Calculated properties

1. zinc tungstate (P2/c): BLYP (remark: the highest polar mode's) long-wavelength transverse optical (TO) phonon frequency 807 cm^-1
2. rutile-type zinc fluoride: PBE0 (remark: the highest polar mode's) long-wavelength transverse optical (TO) phonon frequency 369 cm^-1
3. carbon (Fd3̄m): BLYP long-wavelength transverse optical (TO) phonon frequency 1261 cm^-1, ωLO(Γ) 1261 cm^-1; vs experimental value: zone-centre TO phonon = 1332.5 cm⁻¹ (diamond, single crystal, Raman), zone-centre LO phonon = 1332 cm⁻¹ (diamond)
4. B1 niobium carbide: vdW-DF-cx long-wavelength transverse optical (TO) phonon frequency 539 cm^-1; vs experimental value: zone-centre TO phonon = 17 THz, or 567 cm⁻¹ (zone-centre optical mode, TO and LO not distinguished)